DFT results

crystal; space group; method; shear modulus [GPa]; E [GPa]
EuCd2 intermetallic; Imma, orthorhombic; DFT-r2SCAN; 13.7; 37